{"formula": "Hf0.5Zr0.5O2:Sc (Pca2₁, 12.5% cation-site substitution, 3.12% of O sites vacant for charge balance)", "case": "stress-free, one quasi-random Hf14Zr14Sc4O62 cell", "xc": "r2SCAN+rVV10", "effective coordination number around Sc": 6.2, "average bond length l_av of Sc [Å]": 2.135, "effective coordination number around Hf": 6.6, "average bond length l_av of Hf [Å]": 2.126, "effective coordination number around Zr": 6.5, "average bond length l_av of Zr [Å]": 2.138}
{"formula": "ZrO2:Sc (Pca2₁, 6.25% cation-site substitution, 1.56% of O sites vacant for charge balance)", "case": "clamped to the polar phase's (001) plane at -1% biaxial strain, in its own lowest orientation, one quasi-random Zr30Sc2O63 cell", "xc": "r2SCAN+rVV10", "effective coordination number around Sc": 6.3, "average bond length l_av of Sc [Å]": 2.131, "effective coordination number around Zr": 6.7, "average bond length l_av of Zr [Å]": 2.135, "effective coordination number around O": 3.4, "average bond length l_av of O [Å]": 2.134}